compound & case & theory & remark & electron barrier height for polarization directed away from the interface [eV] & n-type SBH (polarization into the interface) [eV] & p-type Schottky barrier with polarisation pointing away from the interface [eV] & Schottky barrier for holes Φ_Bp (P toward the contact) [eV] \\
\hline
shorted MIM structure with iridium-terminated IrAl(001) plates and a (001)-oriented P4mm PbTiO₃ insulator & film: 17 cation layers, termination: PbO, electrodes: IrAl (CsCl prototype) strained to the film, model: abrupt single-domain & spin-polarized r2SCAN+rVV10 on geometries relaxed without spin & the same calculation in HSE06 missed its lab check; the electrode is strained by up to 8.3%; sensitive to the k-mesh & 0.82 & 0.82 & 1.22 & 1.21 \\